Computed values

At the r2SCAN level, the 119Sn Mössbauer spectrum of Ba3SnO4 in Pmn21 shows an isomer shift at Sn nuclei (CaSnO3 or SnO2 standard) of 2.40 mm/s, a quadrupolar splitting for Sn of 2.84 mm/s, an EFG Vzz (Sn) of -30.0 ×10²¹ V/m² and a (Vxx − Vyy)/Vzz at the Sn site of 0.96.
According to r2SCAN, cubic YMgAg2 in Fm-3m, No. 225 has an incompressibility of 71 GPa.
At the r2SCAN+rVV10 level, uzonite (tetraarsenic pentasulfide) shows a mh* along b of 0.94 m₀, an effective hole mass along a direction tilted 11° from the normal to the a–b plane of 1.3 m₀ and a hole effective mass at 11° from the a axis of 5.2 m₀.
At the r2SCAN level, Ca3Pd2Pt7 in R-3m shows an electron occupation of the 4d subshell per palladium atom of 9.4, a mean energy of the filled palladium 4d states measured from the Fermi level of -2.62 eV, an electron occupation of the 5d subshell per platinum atom of 9.1 and a mean energy of the filled platinum 5d states measured from the Fermi level of -3.35 eV.
At the r2SCAN level, orthorhombic RaNiH4 in Cmcm, No. 63 shows an electron occupation of the 3d subshell per nickel atom of 8.9, a mean energy of the filled nickel 3d states measured from the Fermi level of -2.30 eV, an electron occupation of the 1s subshell per hydrogen atom of 1.3 and a mean energy of the filled hydrogen 1s states measured from the Fermi level of -4.90 eV.
According to r2SCAN, orthorhombic Y2CoNiGa4 in Amm2, No. 38 has an Y-4d N(EF) per eV per Y atom of 0.65, a Co-3d N(EF) per eV per Co atom of 1.09, a Ni-3d N(EF) per eV per Ni atom of 0.35, a Ga-4s N(EF) per eV per Ga atom of 0.025 and a Ga-4p N(EF) per eV per Ga atom of 0.30.
According to r2SCAN+U, monoclinic InMoO4 in P21/c, No. 14 has a net spin moment of 0.17 μ_B/atom.
At the r2SCAN shifted to the HSE06 gap level, orthorhombic potassium beryllium oxalate in Pnma, No. 62 shows a refractive index na at 589 nm of 1.60, a real part of the refractive index for E ∥ b at 589 nm of 1.48 and a refractive index along the c axis at 589 nm of 1.63.
According to HSE06, trigonal NaLaHgF6 in P3, No. 143 has a theoretical energy band gap of 5.39 eV.
According to r2SCAN+rVV10, orthorhombic RbTl2HCl4 in Fmm2, No. 42 has a distance to the convex hull of 92 meV atom⁻¹, a crystal binding energy relative to isolated atoms of 2.91 eV atom⁻¹, a mass density of 4.14 g cm⁻³ and a DFT+SOC formation energy of -1.223 eV atom⁻¹.
At the r2SCAN+rVV10 level, triclinic C20H12ClO2PS in P-1, No. 2 shows a ⟨V_Bader⟩(C) of 10.6 Å^3, a ⟨V_Bader⟩(H) of 6.8 Å^3, a ⟨V_Bader⟩(P) of 16.1 Å^3, a ⟨V_Bader⟩(O) of 14.4 Å^3, a ⟨V_Bader⟩(S) of 21.5 Å^3 and a ⟨V_Bader⟩(Cl) of 31.2 Å^3.
At the r2SCAN level, monoclinic La2MoMnSi2C in Cm, No. 8 shows a formation energy of -0.54 eV atom⁻¹.